hydroxylated anatase TiO2(001), OH_t density = 4.7 nm⁻² (t = terminal), reaction O-H* + SiH2Cl2 → O-SiH2Cl* + HCl (first ligand exchange), 1.28 nm² cell by ωB97M-V//r²SCAN+rVV10 (remark: not checked against measurements) -> ΔE_rxn from the separated reactants to the separated products, at the most favourable site found -0.35 eV
non-crystalline Ga-Zn oxide of metal composition Ga:Zn = 1:5, O atom (bonded to 4 Zn; 3.05 Å from the defect) at an O vacancy (charge 0; the missing O was bonded to 5 Zn; nearest metals Zn at 1.9 Å, Zn at 2.0 Å, Zn at 2.1 Å, Zn at 2.4 Å and Zn at 2.6 Å) by r2SCAN (remark: not checked against measurements; a learned potential made the glass; with the core hole its sign may differ) -> O 1s binding energy shift without final-state effects, relative to the O average in the defect-free film 0.15 eV, initial-state O 1s core-level binding energy shift relative to the same atom in the defect-free structure -0.01 eV
reaction Cu(hfac)2(g) + SiH(CH3)3(g) → Cu(s) + Si(CH3)3(OC(CF3)(CHC(CF3)(O)))(g) + Hhfac(g), Hhfac: hexafluoroacetylacetone (enol), hfac: hexafluoroacetylacetonate by RPBE//rev-vdW-DF2 (remark: this method missed its lab check, putting depositions too far uphill) -> reaction energy (electronic) -1.20 eV, thermodynamic driving force as ΔG of reaction at 200 °C, each gas at 1 bar -1.29 eV, thermodynamic driving force as ΔG of reaction at 300 °C, each gas at 1 bar -1.33 eV, thermodynamic driving force as ΔG of reaction at 400 °C, each gas at 1 bar -1.36 eV
α-cristobalite SiO2(101) with a single-silanol density of 4.9 nm⁻², band of the antisymmetric C-H stretch of CH2 bonded to C and O (the higher in wavenumber of 2 such; one mode per cell) at the reacting site after the step O-HfCl3* + glycol → O-HfCl2(OCH2CH2OH)* + HCl (earlier: HfCl4 binds at O-H and loses Cl as HCl), 1.6 nm² cell by PBEsol (remark: not checked against measurements; another conformer than in r2SCAN+rVV10; the product may have lower forms; rough, from few k-points) -> IR band intensity per simulation cell (sum over both field directions parallel to the surface) 13 km/mol
bixbyite Y2O3, nearest-neighbor Al(Y)–Si(Y) pair, charge +1, on the Y site with 6 O at 2.28 Å and the Y site with 6 O at 2.25 to 2.33 Å by r2SCAN -> q_Bader(O) for one atom 1.5 Å from the defect center -1.51 e, q_Bader(O) for one atom 1.6 Å from the defect center -1.58 e, average Bader charge of 2 O atoms 2.6 Å from the defect center (lower-valued of 2 types at that distance) -1.60 e, net Bader charge of one oxygen atom located 2.6 Å from the center of the defect, for the higher-valued of 2 kinds of site there -1.54 e, q_Bader(Y) for one atom 2.7 Å from the defect center 2.21 e, q_Bader(O) for one atom 2.8 Å from the defect center -1.52 e
HfF4(100), reaction Hf(OH)2* + 2 F* → Hf vacancy + HfF2(OH)2(g) at a top Hf atom (originally bonded to 6 F), 1.52 nm² cell by HSE06-D3(BJ)//r²SCAN+rVV10 (remark: not checked against measurements) -> energy to desorb the etch product 3.78 eV
bare GaN(10-10), surface Ga atom (bonded to 3 N, and to F of the adsorbate; 0.1 Å below the adsorbate-free surface's top heavy atom; one of 2 alike) beside the adsorbed product of the step WF6 → WF5* + F*, coverage 1.01 per nm² by r²SCAN+rVV10 (remark: the product may have lower forms) -> min. Ga-N bond distance 1.82 Å, longest Ga-N bond distance 1.94 Å, substrate–adsorbate bond distance d(Ga–F) 2.01 Å
Si0.5Ge0.5(100)-(2×1), with one H on each dimer atom, then modified (added HCl: 4.9 per nm²), recoil ejection of SiHCl2 from the surface, kick along the outward normal to the group SiHCl2 as a whole, which has 1 Si-Ge bond to the surface and whose Si lies 2.42 Å below the highest atom, 1.22 nm² cell at 0 K by HSE06 on r²SCAN geometries (remark: not checked against measurements) -> frozen-fragment dissociation energy for loss of neutral SiHCl2 2.31 eV
gaseous WO(OMe)2, name: dimethoxooxotungsten by G0W0@ωB97X-D3(BJ)//ωB97X-D3(BJ) (remark: not checked against measurements) -> EB of occupied level 7 (numbered from the HOMO, degenerate levels grouped) 16.2 eV, EB of occupied level 8 (numbered from the HOMO, degenerate levels grouped) 16.8 eV, EB of occupied level 9 (numbered from the HOMO, degenerate levels grouped) 22.9 eV, EB of occupied level 10 (numbered from the HOMO, degenerate levels grouped) 27.6 eV, EB of occupied level 11 (numbered from the HOMO, degenerate levels grouped) 31.3 eV
reaction Cu(C2H5)* + H* → Cu* + C2H6* on Al/Cu-terminated θ-CuAl2(101) by RPBE//rev-vdW-DF2 -> activation barrier from reactants adsorbed at infinite separation 1.00 eV
CH2OH on Ir(111) with 7.8 preadsorbed CO per nm², 1.03 nm² cell by rev-vdW-DF2 (remark: this method missed its lab check on clean surfaces; the layer rearranges into a higher form than its reference, and a lower one may exist) -> formation energy relative to CH4(g), H2O(g) and H2(g) 1.16 eV, ΔE_ads relative to the clean surface (positive = weaker adsorption) 0.42 eV
α-Al2O3, nearest-neighbor C(Al)–Cl(O) pair, charge 0, C1 symmetry, atom: the defect's C, with 2 O, 1 Cl and 1 Al as neighbours by r2SCAN -> Einstein wavenumber ν̃_E in the stiffest direction with the remaining atoms held fixed 914 cm-1, second-highest vibrational wavenumber from the single-atom partial Hessian (all other atoms frozen) 800 cm-1, Einstein wavenumber along the softest principal axis (all other atoms fixed) 607 cm-1